Calculations on the (010) face of monoclinic HfZr₅N₃ in C2/m with r2SCAN yield a work function of 3.06 eV.